Computed values

According to MS-PBEl, L12 GeNi3 (-4.5% (111) biaxial strain) has an average electron speed at the Fermi level of 1.786 10⁵ m/s, a strain energy of 68.12 meV per atom and an avg. in-plane stress (+ = tension) of -25.02 GPa.

According to GAM, intermetallic CaAg2In (space group P4/mmm) (remark: doubtful) has an average electron speed at the Fermi level of 7.470 10⁵ m/s.

At the HSEsol level, intermetallic BaPt3 (space group R-3m) (remark: doubtful) shows an average electron speed at the Fermi level of 7.989 10⁵ m/s.

According to HSE12s, intermetallic MoInZn2 (space group P4/mmm) (remark: doubtful) has an average electron speed at the Fermi level of 5.886 10⁵ m/s.

At the r2SCAN+rVV10 level, SrNi2Cd (space group R-3m) (remark: doubtful) shows an average electron speed at the Fermi level of 4.918 10⁵ m/s.

According to LDA, intermetallic ZrGa2 (space group P6/mmm) (sheared by +3% between the [0001] and [11-20] axes) (remark: doubtful) has an average electron speed at the Fermi level of 4.743 10⁵ m/s.

At the AM05 level, intermetallic Ni2AuIn (space group P4/mmm) (at the lattice parameters of Pd2AuIn) (remark: doubtful) shows an average electron speed at the Fermi level of 2.440 10⁵ m/s.

At the optB88-vdW level, InAuAs2 (space group P2/m) (remark: doubtful) shows an average electron speed at the Fermi level of 6.283 10⁵ m/s.

At the PBEsol level, Ni2AuCd (space group P4/mmm) shows an average electron speed at the Fermi level of 2.863 10⁵ m/s, a G_VRH of 44.87 GPa, a Young's modulus (Voigt–Reuss–Hill average) of 123.5 GPa, an elastic stiffness coefficient c11 of 238.6 GPa, an elastic stiffness coefficient c12 of 106.6 GPa and an elastic stiffness coefficient c13 of 160.5 GPa.

At the r2SCAN level, intermetallic Ni2AuZn (space group Cmmm) (remark: doubtful) shows an average electron speed at the Fermi level of 3.404 10⁵ m/s.

At the r2SCAN+SOC level, BaCa2Al (space group P4/mmm) (on the lattice of BaCa2Mg) shows an average electron speed at the Fermi level of 3.412 10⁵ m/s.

According to vdW-DF3-opt1, intermetallic CdZn2Ga (space group P4/mmm) (remark: doubtful) has an average electron speed at the Fermi level of 12.54 10⁵ m/s.

At the PBEsol level, intermetallic TaRuNiCu (space group Pmmm) (at the lattice parameters of TaRuPtCu) (remark: doubtful) shows an average electron speed at the Fermi level of 3.393 10⁵ m/s.

At the AM05 level, AgZr (space group P-3m1) (remark: doubtful) shows an average electron speed at the Fermi level of 3.004 10⁵ m/s.

According to optB88-vdW, intermetallic TaCu2Al (space group Fm-3m) has an average electron speed at the Fermi level of 3.532 10⁵ m/s.

At the PBEsol level, SnAgGe (space group F-43m) (on the lattice of SnPtGe) (remark: doubtful) shows an average electron speed at the Fermi level of 9.265 10⁵ m/s.

At the OFR2 level, intermetallic Hf2PdAg (space group P4/mmm) (at the lattice parameters of Lu2PdAg) (remark: doubtful) shows an average electron speed at the Fermi level of 3.222 10⁵ m/s.

At the LDA+SOC level, intermetallic Pd3Rh (space group Pm-3m) (remark: doubtful) shows an average electron speed at the Fermi level of 2.538 10⁵ m/s.

According to LDA, MnCo2Al (space group Fm-3m) has an average electron speed at the Fermi level of 1.489 10⁵ m/s, a spin polarisation near the Fermi level of 92.18 % and a maximum site-projected spin moment of 2.502 μ_B.

At the WC level, intermetallic AgGaSn2 (space group P4/mmm) (remark: doubtful) shows an average electron speed at the Fermi level of 9.086 10⁵ m/s.

According to PBEsol, yttrium rhodium carbide (YRhC2) (space group Amm2) (uniaxial ε_[010] = +2%, ε_⊥ = 0) (remark: doubtful) has an average electron speed at the Fermi level of 3.528 10⁵ m/s.

At the LDA level, intermetallic WRuNi2 (space group P4/mmm) (remark: doubtful) shows an average electron speed at the Fermi level of 2.779 10⁵ m/s.

At the PBEsol level, intermetallic InZn2 (space group I4/mmm) (remark: doubtful) shows an average electron speed at the Fermi level of 14.75 10⁵ m/s.

According to MS0, intermetallic RhPtZnCd (space group Pmmm) (at the lattice parameters of RhPtZnIn) (remark: doubtful) has an average electron speed at the Fermi level of 5.865 10⁵ m/s.

According to LDA (VWN), intermetallic RuPtGa2 (space group P4/mmm) (remark: doubtful) has an average electron speed at the Fermi level of 5.212 10⁵ m/s.

According to r2SCAN+rVV10, intermetallic VPt3 (space group Pm-3m) (ε_[001] = +1.5%, uniaxial) (remark: doubtful) has an average electron speed at the Fermi level of 2.909 10⁵ m/s.

According to HSE06, Y2InS (space group R-3m) (on the lattice of Sc2InS) (remark: doubtful) has an average electron speed at the Fermi level of 5.290 10⁵ m/s.

According to HSE06, intermetallic AgCdSn (space group I4mm) (remark: doubtful) has an average electron speed at the Fermi level of 10.84 10⁵ m/s.

According to r2SCAN+rVV10, intermetallic LiAu2Sn (space group Fm-3m) (remark: doubtful) has an average electron speed at the Fermi level of 11.16 10⁵ m/s.

According to r2SCAN, intermetallic PtRh (space group Pmmn) (remark: doubtful) has an average electron speed at the Fermi level of 3.334 10⁵ m/s.

According to SOGGA, intermetallic In2SnPb (space group I-4m2) (ε_[010] = -2%, uniaxial) (remark: doubtful) has an average electron speed at the Fermi level of 9.918 10⁵ m/s.

According to optB86b-vdW, Pt2AuAl (space group P4/mmm) (on the lattice of Pt2CuAl) (remark: doubtful) has an average electron speed at the Fermi level of 3.620 10⁵ m/s.